Within r2SCAN+rVV10, I2 adsorbed on bare Cu(111) (coverage 1.14 per nm², reacted: split into 2 × I (on Cu), 1 I-I bond opened) is found to have a shortest I(adsorbate)-Cu(surface) bond length of 2.65 angstrom.